Calculated properties

Within GGA-PBEsol, orthorhombic GdPd2GaSi2 (gadolinium palladium gallium silicide) (Cmmm) is found to have a formation enthalpy of -0.74 eV atom⁻¹.

Within GGA-PBEsol, a (010) film of Ca2MnO4 (about 14 Å thick (on the ordered crystal's own axes), with Pb for the outermost Ca) is found to have a total magnetic moment per atom of 0.43 μ_B/atom.

A neutral silicon-site vacancy (site 4 of 7) in monoclinic Ge3Si7C2 (Cm) (36-atom simulation cell, with respect to the elemental phases) was studied in HSE (remark: doubtful: it includes the strain energy of another functional's geometry), where its defect formation energy equals 3.38 eV.

rhombohedral Bi7Sb (bismuth antimonide) (R3m) was studied in r²SCAN, where its volume per atom equals 36.3 Å³/atom.

low-temperature orthorhombic sodium cyanide (001) (Pmmn) (19.4-Å-thick slab) was studied in DFT-LDA (remark: doubtful: it includes the strain energy of another functional's geometry), where its surface energy equals 0.55 J m-2.

ScZrCo2 (Fm-3m) was studied in HSE (remark: doubtful), where its total magnetic moment per atom equals 0.29 μ_B/atom.

Zr2Al2Si2C5 (R-3m) was studied in PET-OMat-S (machine-learned potential), where its formation enthalpy equals -0.35 eV atom⁻¹.

A neutral silicon-on-germanium antisite in orthorhombic Si6C5Ge (C222) (48-atom supercell) was studied in MS1, where its theoretical largest gap near E_F equals 0.536 eV and its theoretical energy gap between occupied and unoccupied states equals 0.536 eV.

Within HSE, a gold substitutional on cobalt (site 1 of 2) in tetragonal RuCo2CuAl4 intermetallic (P4/mmm) (1 of 8 replaced) is found to have a DOS within ~0.4 eV of E_F of 0.214 states/eV per atom.

A gadolinium substitutional on yttrium (next to 2 As and 4 Se) in cubic Y4AsSe3 (Pm-3m) (1 of 16 replaced) was studied in r²SCAN, where its DOS within ~0.4 eV of E_F equals 0.433 states/eV per atom, its spin polarisation of the electronic states near the Fermi level equals -2.89 %, its net spin magnetisation per cell equals 7.056 Bohr magnetons and its maximum spin magnetic moment on a single atom equals 6.798 Bohr magnetons.

The (11-20) facet of hexagonal Mg4IrPtAl2 intermetallic (P-6m2) (8.6-Å-thick slab) was studied in HSE, where its work function Φ equals 4.20 eV.

Within GGA-PBEsol, C14 Laves phase GdOs2 (10-10) (9.1-Å-thick slab) is found to have a surface energy of 2.26 J m-2.

monoclinic Hf2Ta2C3 (hafnium tantalum carbide) (C2/m) was studied in r²SCAN, where its formation enthalpy equals -0.93 eV atom⁻¹.

The (010) facet of monoclinic SrCuInSe3 (strontium copper indium selenide) (P2_1/m) (6.1-Å-thick slab) was studied in HISS+SOC, where its theoretical direct band gap equals 2.068 eV.

The (001) surface of MgY6Ru5 (Immm) (14.4 Å film) was studied in HSE (remark: doubtful: it includes the strain energy of another functional's geometry), where its surface energy equals 1.71 J m-2.

The (101) facet of tetragonal Ti2Ta2NbRu5 intermetallic (P4/mmm) (12.0-Å-thick slab) was studied in r²SCAN, where its surface energy equals 2.92 J m-2.

Within DFT-LDA, tetragonal titanium aluminide (001) (I4_1/amd) (13.1-Å-thick slab) is found to have a work function Φ of 4.29 eV.

Within HSE, the (110) facet of monoclinic TiPt2Zn2 intermetallic (C2/m) (9.8-Å-thick slab) is found to have a work function Φ of 4.85 eV.

rhombohedral BaSrZn2 intermetallic (R3m) was studied in r²SCAN, where its a equals 4.594 Å and its lattice constant c equals 24.41 Å.

Within r²SCAN, an arsenic substitutional on silicon (site 4 of 4) in monoclinic CoPd3Si4 (cobalt palladium silicide) (Pm) (1 of 16 replaced) is found to have a DOS within ~0.4 eV of E_F of 0.275 states/eV per atom.

A germanium substitutional on aluminum in tetragonal SrTiPt2Al intermetallic (I-4m2) (1 of 5 replaced) was studied in DFT-LDA (remark: doubtful: it includes the strain energy of another functional's geometry), where its energy of substitution equals 0.30 eV.

Within HSE, orthorhombic Al5PAsSb3 (010) (Imm2) (6.3-Å-thick slab) is found to have an E_vac − E_CBM of 4.85 eV.

Within BLYP, a tungsten substitutional on molybdenum in hexagonal ZrMo2N3 (zirconium molybdenum nitride) (P6_3/mcm) (1 of 12 replaced) is found to have a DOS within ~0.4 eV of E_F of 0.464 states/eV per atom.

The (001) surface of GeSiO4 (P21/c) (4.7 Å film) was studied in r²SCAN, where its theoretical E_gap equals 5.00 eV.

The (311) facet of cubic Pd3In intermetallic (Pm-3m) (7.2-Å-thick slab) was studied in r²SCAN, where its average nearest-neighbor distance equals 2.723 Å, its film thickness measured between the outermost atomic centers equals 5.852 Å and its closest atom–atom distance equals 2.691 Å.

Within GGA-PBEsol, Y5Au4Al (P4/mmm) is found to have a K_0 of 89 GPa.

Within DFT-LDA, Ta5Sb4 (I4/m) is found to have a DOS within ~0.4 eV of E_F of 0.411 states/eV per atom.

orthorhombic LaFeSi2 (lanthanum iron silicide) (Cmcm) was studied in HSE, where its theoretical E_gap equals 0.00 eV.

Ti4N4SO (Cm) was studied in r²SCAN, where its formation enthalpy equals -1.75 eV atom⁻¹.

monoclinic Ta3Ir2PdGaAlIn (Pm) was studied in GGA-PBEsol, where its DOS within ~0.4 eV of E_F equals 0.493 states/eV per atom and its alloy formation enthalpy from the Amm2 parent compounds Ta3Ir2PdGaAl2 and Ta3Ir2PdGaIn2 equals 4.224 meV atom⁻¹.

Antimony at a substitutional site in bcc vanadium (1 of 32 replaced) was studied in PET-OMat-S (machine-learned potential), where its energy of substitution equals -0.46 eV.

A neutral yttrium-site vacancy (site 4 of 4) in monoclinic Y8C4Bi (C2/m) (26-atom simulation cell, with respect to the elemental phases) was studied in r2SCAN+SOC (remark: doubtful: it includes the strain energy of another functional's geometry), where its defect formation energy equals 2.90 eV.